Simulation summary

1. RhGe4 (P3121, trigonal): WC density of states within about 0.4 eV of the Fermi energy 0.265 states/eV per atom
2. Ge3Si8C (Cm), neutral Ge vacancy (next to 2 Ge and 2 Si), 36-atom cell: GFN1-xTB (tight binding) density of states within about 0.4 eV of the Fermi energy 0.240 states/eV per atom
3. FeAgCuO4 (C2/c, monoclinic): PBEsol density of states within about 0.4 eV of the Fermi energy 0.499 states/eV per atom, near-EF spin polarization -42.83 %, highest spin magnetic moment among all atomic sites 1.837 Bohr magnetons
4. Sr2NiPt5Ga8 (I4/mmm, tetragonal), close pair: rev-vdW-DF2 (remark: doubtful) density of states within about 0.4 eV of the Fermi energy 0.447 states/eV per atom